DFT results

1. interstitial H in non-crystalline In-Sc oxide of metal ratio In:Sc = 5:1, mean over 6 sampled sites with 2 In nearby: HSE06 (remark: a learned potential made the glass; probably too shallow; leaves out levels buried in the valence band) occupied Kohn–Sham level of H with respect to the conduction-band bottom at charge -1 -2.05 eV